Within DD-r²SCANH, Ca2 Mg1 O3 (P-3m1) is found to have a DD-r2SCANH minimum direct gap minus fundamental gap of 0.35 eV.

Within r²SCAN, O6 Pd1 Sr1 Te1 (P312) is found to have an E_f of -1.5 eV per atom.